First-principles data

Crystal & Space group & System & Method & Remark & Result \\
\hline
W (tungsten) & Im$\bar{3}$m & Ta on W's site at the 1/2⟨111⟩ screw dislocation, b = 1/2⟨111⟩, line direction ⟨111⟩, defect spacing of 8.2 Å along the line & r²SCAN on PBEsol geometries & this method missed its lab check; only the best place tried, as it's hardly bound or is repelled & dislocation binding energy E$_{b}$ (E$_{b}$ > 0 means attraction) 0.00 eV \\
Rh (rhodium) & Fm$\bar{3}$m & Mo on Rh's site at the 1/2⟨110⟩ edge dislocation, 1/2⟨110⟩(111) slip system, dislocation line along ⟨112⟩, one defect every 9.3 Å along the dislocation & PBEsol & the same calculation in r2SCAN missed its lab check in other metals & dislocation binding energy E$_{b}$ (E$_{b}$ > 0 means attraction) 0.27 eV \\
Si & Fd-3m & interstitial B at the 90° Shockley partial, Burgers vector 1/6⟨112⟩, line along ⟨110⟩, glide plane (111), core structure: glide set, with the double-period reconstruction, one defect per 15.4 Å of line & r2SCAN & this method missed its lab check; the core shifts or is rebuilt, so it depends on the defects' spacing & segregation energy from the bulk (charge state +1) to the dislocation core (charge state 0), Fermi level at mid-gap, sign chosen so that positive means attraction 2.01 eV; dislocation binding energy of the defect with charge 0, positive if attractive 2.31 eV; dislocation binding energy of the defect with charge -1, positive if attractive 2.37 eV \\
Ge (germanium) & Fd$\bar{3}$m & P on Ge's site at the Lomer edge dislocation, Burgers vector 1/2⟨110⟩, line along ⟨110⟩, glide plane (001), core structure: 5/7 ring, one defect per 16.1 Å of line & r2SCAN & this method missed its lab check in Si; the clean dislocation would itself be charged; the crystal between the cell's cores is strongly sheared & dislocation binding energy of the defect with charge +1, positive if attractive 0.76 eV \\
Al (aluminum) & Fm$\bar{3}$m & Cr on Al's site at the 1/2⟨110⟩ edge dislocation, 1/2⟨110⟩(111) slip system, dislocation line along ⟨112⟩, one defect every 9.8 Å along the dislocation & PBEsol & the same calculation in r2SCAN missed its lab check & dislocation binding energy E$_{b}$ (E$_{b}$ > 0 means attraction) 0.09 eV \\
Ru & P63/mmc & interstitial Cl at the prismatic ⟨a⟩ edge dislocation, Burgers vector 1/3⟨11-20⟩, line along [0001], glide plane (1-100), one defect per 8.5 Å of line & PBEsol & the same calculation in r2SCAN missed its lab check in other metals & dislocation binding energy E$_{b}$ (E$_{b}$ > 0 means attraction) 5.28 eV \\
SiC (silicon carbide) & P6$_{3}$mc & S on C's site at the C core of the basal 90° Shockley partial, 4H polytype, Burgers vector 1/3⟨1-100⟩, line along ⟨11-20⟩, glide plane (0001), core structure: glide set, with the double-period reconstruction, one defect per 12.3 Å of line & r2SCAN & this method missed its lab check in Si; the clean core has a lower form, which was corrected for & binding energy to the dislocation (positive = attractive) at a Fermi level 0.48 eV above the VBM 0.95 eV; binding energy to the dislocation (positive = attractive) at a Fermi level 2.4 eV above the VBM 3.27 eV \\
GaAs (gallium arsenide) & F$\bar{4}$3m & Mn on Ga's site at the As core of the 30° Shockley partial, Burgers vector 1/6⟨112⟩, line along ⟨110⟩, glide plane (111), core structure: glide set, with its core atoms paired along the line, one defect per 16.0 Å of line & dielectric-dependent r²SCAN hybrid on r²SCAN geometries & the same calculation in r2SCAN missed its lab check in Si; includes the potential of a charged line, which depends on the cell & dislocation binding energy of the defect with charge -1, positive if attractive 0.55 eV \\
GaN (gallium nitride) & P6$_{3}$mc & interstitial Ni at the threading mixed (a+c) dislocation, b = (1/3)⟨11-23⟩, u = [0001], gliding on (1$\bar{1}$00), lowest-energy core of those found, linear defect density 1/(10.4 Å) & r2SCAN & this method missed its lab check in Si; the core shifts or is rebuilt, so it depends on the defects' spacing; may not be converged with the cell's size; the clean core glided as it trapped holes & binding energy to the dislocation (positive = attractive) at a Fermi level 0.5 eV above the VBM 4.24 eV; binding energy to the dislocation (positive = attractive) at a Fermi level 1.99 eV above the VBM 4.60 eV \\
Cu (copper) & Fm$\bar{3}$m & interstitial S at the 1/2⟨110⟩ edge dislocation, 1/2⟨110⟩(111) slip system, dislocation line along ⟨112⟩, one defect every 8.7 Å along the dislocation & r²SCAN on PBEsol geometries & this method missed its lab check & dislocation binding energy E$_{b}$ (E$_{b}$ > 0 means attraction) 1.56 eV \\
Mo (molybdenum) & Im$\bar{3}$m & P on Mo's site at the 1/2⟨111⟩ 71° mixed dislocation, 1/2⟨111⟩(110) slip system, dislocation line along ⟨111⟩, one defect every 8.1 Å along the dislocation & r²SCAN on PBEsol geometries & this method missed its lab check in other metals & dislocation binding energy E$_{b}$ (E$_{b}$ > 0 means attraction) 1.78 eV \\
Ir (iridium) & Fm$\bar{3}$m & Au on Ir's site at the 1/2⟨110⟩ edge dislocation, 1/2⟨110⟩(111) slip system, dislocation line along ⟨112⟩, one defect every 9.4 Å along the dislocation & PBEsol & the same calculation in r2SCAN missed its lab check in other metals & dislocation binding energy E$_{b}$ (E$_{b}$ > 0 means attraction) 0.86 eV \\
AlN (aluminum nitride) & P6$_{3}$mc & Al vacancy at the threading mixed (a+c) dislocation, b = (1/3)⟨11-23⟩, u = [0001], gliding on (1$\bar{1}$00), lowest-energy core of those found, linear defect density 1/(10.0 Å) & HSE06 on r²SCAN geometries & the same calculation in r2SCAN missed its lab check in Si; the core shifts or is rebuilt, so it depends on the defects' spacing; may not be converged with the cell's size & binding energy to the dislocation (positive = attractive) at a Fermi level 1.35 eV above the VBM 7.03 eV; binding energy to the dislocation (positive = attractive) at a Fermi level 4.15 eV above the VBM 4.49 eV \\
Nb (niobium) & Im$\bar{3}$m & interstitial F at the 1/2⟨111⟩ edge dislocation, 1/2⟨111⟩(110) slip system, dislocation line along ⟨112⟩, one defect every 8.0 Å along the dislocation & RPBE on PBEsol geometries & the same calculation in r2SCAN missed its lab check in other metals & dislocation binding energy E$_{b}$ (E$_{b}$ > 0 means attraction) 0.75 eV \\
Ta & Im-3m & Ta vacancy at the 1/2⟨111⟩ 71° mixed dislocation, Burgers vector 1/2⟨111⟩, line along ⟨111⟩, glide plane (110), one defect per 8.5 Å of line & r²SCAN on PBEsol geometries & this method missed its lab check & dislocation binding energy E$_{b}$ (E$_{b}$ > 0 means attraction) 2.02 eV \\